According to SOGGA, monoclinic Rh2Co5RuNi4 [No. 8] has a mean density of states in a window of roughly ±0.4 eV centred on EF of 1.295 states/eV per atom, a spin polarization near the Fermi level of -28.25 % and a largest single-site spin moment (m_max) of 1.774 μB.

According to r²SCAN, Ta2W4Ga5B3 [C2] has a mean density of states in a window of roughly ±0.4 eV centred on EF of 0.434 states/eV per atom.